Q: What does r2SCAN meta-GGA give for the (0 0 1) surface plane of monoclinic GeSiO$_{4}$ (C2) (film 19.0 angstroms in thickness)?
A: The ionization energy is 8.42 eV.

Task: estimate the DFT (PBE) result for the (11$\bar{2}$0) surface plane of trigonal Ga$_{2}$AlP$_{3}$ (P3m1) (film 3.9 angstroms in thickness).
Answer: ionization energy 5.74 eV

Q: What does DFT (PBE) give for the (100) surface of HfO2 (Pca21) (5.2 Å film)?
A: The ionization energy is 7.46 eV.

Task: estimate the r2SCAN meta-GGA result for an isolated sheet of monoclinic Bi$_{4}$Sb$_{2}$STe$_{8}$ (C2/m) (layer count 2).
Answer: ionization energy 5.16 eV

Q: What does HSE06 hybrid DFT give for the (1 0 0) surface plane of tetragonal Li$_{2}$MgZrO$_{4}$ (I$\bar{4}$m2) (film 8.4 angstroms in thickness)?
A: The ionization energy is 6.27 eV.

Task: estimate the DFT (PBE) result for the (010) surface of Al4P3As (Cm) (7.8 Å film).
Answer: ionization energy 5.66 eV

Q: What does SCAN give for the (11$\bar{2}$0) surface plane of rhombohedral ZrSiC$_{2}$ (R3m) (film 9.9 angstroms in thickness)?
A: The ionization energy is 3.68 eV.

Task: estimate the DFT (PBE) result for the (11$\bar{2}$0) surface plane of trigonal Zn$_{2}$SeTe (P3m1) (film 10.3 angstroms in thickness).
Answer: ionization energy 5.33 eV